DFT results

Compound; Space group; experiment; Functional; Mean linear thermal expansion at 300 K in the full quasi-harmonic approximation by HSE06 [10⁻⁶/K]
defect chalcopyrite ZnGa2S4; -; -; fully quasi-harmonic phonons in HSE06 (with r2SCAN's k-mesh correction); 8.0
CaFe2O4-type CaGa2O4; -; -; fully quasi-harmonic phonons in HSE06 (with r2SCAN's k-mesh correction); 10.2
sphalerite (ZnS); -; linear thermal expansion coefficient 6.6 10⁻⁶/K (zinc blende, 298 K); fully quasi-harmonic phonons in HSE06 (with r2SCAN's k-mesh correction); 7.4
Zr4GaC2; Cmcm; -; fully quasi-harmonic phonons in HSE06 (with r2SCAN's k-mesh correction); 6.4